Li2SnF6 (P321), +2% biaxial strain in the (10-10) plane; DFT-r2SCAN; lattice constant c: 4.728 Å; density: 3.931 g/cm³; mean distance to the nearest neighbour: 1.965 Å; shortest distance from Sn to its first shell of neighbours: 1.967 Å; longest distance from Sn to its first shell of neighbours: 1.982 Å; strain normal to the (10-10) plane: -1.426 %
trigonal Li14Mn2O9 (P-3, #147), +2% (0001) biaxial strain; HISS; net magnetic moment: 0.40 μB/atom